DFT results

Compound & System & Functional & Remark & Result \\
\hline
H_i near the a-HfO2/a-Al2O3 interface & 1.9 Å into the amorphous Al2O3 from interface 2, bonded to 1 O at charge +1, bonded to 2 Hf at charge -1 & HSE & one site in one model; its depth differs with its charge; this method missed its lab check & trap energy ET − EV for the +1/-1 transition, with respect to the a-HfO2 valence band 3.46 eV; trap depth below the conduction band of amorphous HfO2, +1/-1 transition 2.09 eV; trap energy ET − EV for the +1/-1 transition, with respect to the a-Al2O3 valence band 3.29 eV; trap depth below the conduction band of amorphous Al2O3, +1/-1 transition 2.15 eV \\
a regular Hf atom (as a self-trapping site) near the interface of amorphous HfO2 on amorphous SiO2 & 1.7 Å into the amorphous HfO2 from interface 1, at a site bonded to 6 O & TASK & one site in one model; the glass itself may hold the carrier; the same calculation in HSE06 missed its lab check & trap energy ET − EV for the 0/-1 transition, with respect to the a-HfO2 valence band 4.69 eV; trap energy ET − EV for the -1/-2 transition, with respect to the a-HfO2 valence band 4.91 eV \\